## Ge (Fd-3m) with S on 0.781% of the Ge sites (3.4×10²⁰ cm⁻³), periodic array of neutral dopants, at the undoped r2SCAN lattice, no spin-orbit coupling, conduction band edge taken at L
TASK on r2SCAN geometries results
remark: not checked against measurements; its carriers are neither clearly free nor bound
ΔEC on doping, lowest sublevel of the split edge: -0.671 eV
spectral weight of the lowest CBM-derived level: 8 %
change in energy on doping of the second-lowest level arising from the conduction band edge splitting: -0.027 eV
spectral weight carried by the second-lowest level arising from the conduction-band-edge splitting: 73 %
energy change from undoped to doped crystal for the third-lowest sublevel of the conduction band minimum: 0.213 eV
spectral weight of the third-lowest level of the split bottom of the conduction band: 9 %